First-principles data

Within GW (G0W0@PBE), MgZnSSe (P3m1) (+3% biaxial strain in the (0001) plane) is found to have a calculated energy gap of 2.7 eV.
BiSb3Se6 (R3m) was studied in r²SCAN+D3(BJ) (remark: doubtful: the gap is so narrow that the bands may be crossed or inverted), where its calculated minimum direct band gap equals 0.026 eV.
AlFe3H (Pm-3m) (ferromagnetic (111) planes stacked antiferromagnetically) was studied in DFT-PBEsol, where its calculated density equals 6.911 g/cm3 and its mean NN distance equals 1.946 Å.
IrMn3 (P63/mmc) (-1.5% axial strain in the [1-100] direction) was studied in optB88-vdW, where its D(E) averaged from about 0.2 eV below to about 0.2 eV above E_F equals 1.096 states/eV per atom.
Ga2NbTi (Pmmm) was studied in DFT-PBEsol, where its D(E) averaged from about 0.2 eV below to about 0.2 eV above E_F equals 0.516 states/eV per atom and its Fermi-surface average of v_F equals 4.629 10⁵ m/s.
elemental gallium-II (I-43d) (+3% axial strain along [110] at fixed cross-section) was studied in DFT (LDA), where its D(E) averaged from about 0.2 eV below to about 0.2 eV above E_F equals 0.459 states/eV per atom.
Within PBE+U, SnVOF5 (C2/m) is found to have a lattice parameter a of 9.114 Å, a unit cell dimension b of 6.613 Å, a lattice constant c of 8.140 Å and an interaxial angle β in the conventional cell of 115.7 deg.
Within DFT-PBE, BaLi2 (P6/mmm) is found to have a bulk modulus K of 11 GPa.
MoTiGeSi3 (C2) (-2.25% isotropic strain within the (001) plane) was studied in RPBE, where its calculated energy gap equals 0.0 eV.
lead zirconate titanate 50/50 (Pb2ZrTiO6) (Amm2) was studied in DFT-PBEsol, where its orientationally averaged effective hole mass (harmonic average) equals 0.538 m0.
Within DFT-PBEsol, CuCoZr2 (Pm) (-1.5% axial strain in the [001] direction) is found to have a calculated energy gap of 0.0 eV.
Within DFT-PBEsol, La3Si7 (Cmmm) is found to have a V/N of 21 Å^3/atom.
Al7N2P3As2 (Imm2) was studied in GFN1-xTB (tight binding), where its bulk modulus K equals 73 GPa.
Within HSE06@PBE, a sheet of MoTe2 is found to have an electron affinity of 3.3 eV.
A sheet of PbCl2 was studied in optB88-vdW, where its calculated minimum direct band gap equals 3.632 eV.
Al5InP6 (Cm) was studied in DFT-PBE, where its calculated density equals 2.780 g/cm3, its mean NN distance equals 2.393 Å, its lattice parameter a equals 14.61 Å, its unit cell dimension b equals 3.934 Å, its lattice constant c equals 9.402 Å and its interaxial angle β in the conventional cell equals 105.7 deg.